monoclinic zirconium dioxide, substitutional lead on the zirconium site, charge +1, spin 1/2, about C1 symmetry, nucleus: Zr with 7 O at 2.06 to 2.28 Å, 2.13 Å from the atom with the most spin
functional: r2SCAN on HSE06 geometries
remark: the isotropic part is numerically unsure by about 3 MHz; the isotropic part lacks core polarization; in a test radical the isotropic part was over 25% off the all-electron value
isotropic ⁹¹Zr HFCC: 7.66 MHz

zirconium silicate (space group I41/amd, no. 141), pair made of a missing oxygen atom and substitutional phosphorus on the silicon site, charge 0, spin 1/2, about Cs symmetry, nucleus: Zr with 7 O at 2.12 to 2.28 Å, 3.67 Å from the atom with the most spin
functional: DD-PBE0 on HSE06 geometries
remark: hardly checked against measurements for such a metal; much of the isotropic part may be the PAW potential's error; the isotropic part is numerically unsure by about 3 MHz; the orbital term is left out, and may be large; the isotropic part lacks core polarization
isotropic ⁹¹Zr HFCC: 7.62 MHz

ordered Hf0.5Zr0.5O2 (space group Pc, no. 7), pair made of a native oxygen interstitial and substitutional silicon on the hafnium site, polar orthorhombic phase, Hf and Zr in alternate (001) planes, charge -1, spin 1/2, about C1 symmetry, nucleus: Zr with 8 O at 2.10 to 2.39 Å, 2.14 Å from the atom with the most spin
functional: DD-PBE0 on HSE06 geometries
remark: this charge is never the stable one; the isotropic part is numerically unsure by about 3 MHz; the isotropic part lacks core polarization
isotropic ⁹¹Zr HFCC: 11.3 MHz

bixbyite indium(III) oxide (space group Ia-3, no. 206), pair made of substitutional zirconium on the indium site and substitutional zinc on the indium site, charge +1, spin 1/2, on the In site with 6 O at a mean 2.19 Å and the In site with 6 O at a mean 2.19 Å, about C1 symmetry, nucleus: Zr with 6 O at 2.06 to 2.19 Å, part of the defect, 6.17 Å from the atom with the most spin
functional: hybrid DFT (HSE06)
remark: the isotropic part is numerically unsure by about 3 MHz; the isotropic part lacks core polarization
isotropic ⁹¹Zr HFCC: 0.10 MHz

aluminum nitride, pair made of a missing aluminum atom and substitutional zirconium on the aluminum site, charge +1, spin 3/2, about Cs symmetry, nucleus: Zr with 5 N at 1.96 to 2.93 Å, part of the defect, 4.45 Å from the atom with the most spin
functional: DD-PBE0 on HSE06 geometries
remark: the ground state is unsure; the isotropic part is numerically unsure by about 3 MHz; the isotropic part lacks core polarization
isotropic ⁹¹Zr HFCC: 1.47 MHz

α-aluminum oxide, pair made of substitutional zirconium on the aluminum site and substitutional magnesium on the aluminum site, charge -1, spin 1/2, about C1 symmetry, nucleus: Zr with 6 O at 1.97 to 2.21 Å, part of the defect and with the most spin
functional: r2SCAN on HSE06 geometries
remark: hardly checked against measurements for such a metal; much of the isotropic part may be the PAW potential's error; the isotropic part is numerically unsure by about 3 MHz; the orbital term is left out, and may be large; the isotropic part lacks core polarization; in a test radical the isotropic part was over 25% off the all-electron value
isotropic ⁹¹Zr HFCC: 143 MHz